First-principles data

Task: estimate the HSE06-D3(BJ)//r2SCAN+rVV10 result for the etch step (*Ge)2(*SiCl)GeCl + Cl(g) → Ge-Cl-Si, with the radical bridging the two atoms whose bond has parted (Cl• breaking the Ge-Si dimer bond, from the Ge side) on (100)-(2×1) Si$_{0.5}$Ge$_{0.5}$ with one Cl on each dimer atom (Ge site with starting neighbours Cl 2.16 Å, Ge 2.44 Å, Ge 2.45 Å, Si 2.47 Å, cell area 1.22 nm²) (remark: not checked against measurements; one random arrangement of the alloy; without the halogen atom's spin-orbit coupling).
Answer: adsorption energy before reaction (negative if bound) -0.20 eV

Q: What does HSE06-D3(BJ)//r2SCAN+rVV10 give for the reaction N-H* + ZrCp(NMe2)3 → N-Zr(C5H5)(NMe2)2* + HNMe2 (first ligand exchange) on Si(100)-(2×1), with one NH2 and one H on each dimer, and every NH2 on the same side of the row (1.18 nm² cell) (remark: not checked against measurements)?
A: The reactant adsorption energy (negative if bound) is -0.82 eV, the reaction energy from separated reactants to separated products is -0.79 eV, the relative energy of the adsorbed product state before desorption (separated reactants = 0) is -0.93 eV and the desorption energy of the gas-phase product is 0.14 eV.

Q: What does ωB97M-V//r2SCAN+rVV10 give for the reaction O-Co(C5H5)* + MeOH → O-Co(OMe)* + CpH (co-reactant's ligand exchange; following O-H* + CoCp2 → O-Co(C5H5)* + CpH; the grafted Co is bonded to one O and one OH of the surface) on α-cristobalite SiO$_{2}$(101) surface with a single-silanol density of 4.9 nm⁻² (periodic surface cell, 1.63 nm²) (remark: not checked against measurements; its electronic state is in doubt; the reference surface isn't in its lowest form; the reference surface relaxed to a lower form)?
A: The adsorption energy before reaction (negative if bound) is -0.66 eV.

Task: estimate the HSE06-D3(BJ)//r2SCAN+rVV10 result for the reaction SiH3CH3(g) + H* → SiH2CH3* + H2(g) (exchange with a surface group; the two bonds swap partners) at a surface Ge atom on hydrogen-covered germanium (001) 2×1 surface (periodic surface cell, 2.56 nm²) (remark: not checked against measurements).
Answer: adsorption energy before reaction (negative if bound) -0.37 eV, reaction energy from separated reactants to separated products -0.45 eV, energy change from separated reactants to products still adsorbed on the surface -0.50 eV and desorption energy of the gaseous product 0.05 eV

Task: estimate the r2SCAN+rVV10 result for the etch step (*N)3Si(NH2) + HCl(g) → (*N)3SiCl + NH3(g) (HCl replacing NH2) on β-Si$_{3}$N$_{4}$(10-10) with a mixed termination of 4.5 NH$_{2}$ nm⁻² and 4.5 NH nm⁻² (supercell cross-section 1.32 nm²) (remark: not checked against measurements; a proton is already shared or passed in the adsorbed state).
Answer: reactant adsorption energy (negative if bound) -1.52 eV

Task: estimate the ωB97M-V//r2SCAN+rVV10 result for the etch step Cl2(g) → Cl (on 1 Hf and 1 O) + Cl (on 1 Hf), with the surface's Hf-O parted (Cl2 breaking its Cl-Cl bond) on pristine monoclinic HfO$_{2}$(-111) (1.31 nm^2 surface supercell) (remark: not checked against measurements).
Answer: adsorption energy before reaction (negative if bound) -0.50 eV and E(product) − E(separated reactants) -0.89 eV

Q: What does RPBE//r2SCAN+rVV10 give for the reaction O-H* + Ir(acac)3 → O-Ir(acac)2* + Hacac (first ligand exchange) on hydroxylated α-Al2O3(0001), with 15.3 bridging OH per nm² (1.37 nm² cell) (remark: not checked against measurements; a bond of the adsorbed molecule has already changed; a structure isn't fully relaxed)?
A: The adsorption energy before reaction (negative if bound) is 2.15 eV.

Task: estimate the r2SCAN+rVV10 result for the reaction NH2(g) + H* → NH3(g) (abstraction by a radical) at a surface N atom on H-covered InN(000-1) (H on three top atoms in four, 1.30 nm² cell) (remark: not checked against measurements).
Answer: adsorption energy before reaction (negative if bound) -0.68 eV, reaction energy from separated reactants to separated products -0.11 eV, energy change from separated reactants to products still adsorbed on the surface -0.56 eV and desorption energy of the gaseous product 0.45 eV

Q: What does HSE06-D3(BJ)//r2SCAN+rVV10 give for the reaction H2 → H* + H* (dissociative adsorption) on bare rutile TiO2(110) (1.15 nm² cell) (remark: not checked against measurements; sensitive to the slab's thickness)?
A: The adsorption energy before reaction (negative if bound) is -0.21 eV.

Task: estimate the ωB97M-V//r2SCAN+rVV10 result for the reaction H2 → H* + H* (dissociative adsorption) on bare AlN(10-10) facet (periodic surface cell, 0.93 nm²) (remark: not checked against measurements).
Answer: adsorption energy before reaction (negative if bound) -0.27 eV, energy of the product relative to the separated reactants -1.40 eV and reaction energy relative to the separated reactants, product at the best site found -1.75 eV

Task: estimate the r2SCAN+rVV10 result for the reaction O-H* + SnI4 → O-SnI3* + HI (first ligand exchange) on hydroxylated cubic bixbyite In$_{2}$O$_{3}$(111) with 3.4 bridging OH groups per nm² (periodic surface cell, 1.78 nm²) (remark: not checked against measurements).
Answer: adsorption energy before reaction (negative if bound) -1.74 eV, reaction energy from separated reactants to separated products 0.11 eV, energy change from the separated reactants to the separated products, at the energetically preferred site found -0.29 eV, energy change from separated reactants to products still adsorbed on the surface -0.31 eV and desorption energy of the gaseous product 0.42 eV

Task: estimate the rev-vdW-DF2//r2SCAN+rVV10 result for the reaction Ga(CH3)3(g) → Ga(CH3)2* + CH3* (dissociative adsorption; Ga(CH3)2 goes to the As atom and CH3 to the Ga atom) at two bonded surface atoms (bare Ga and bare As) on clean GaAs(110) surface under +3.0% in-plane strain (periodic surface cell, 1.44 nm²) (remark: not checked against measurements).
Answer: adsorption energy before reaction (negative if bound) -0.77 eV and energy of the product relative to the separated reactants -1.21 eV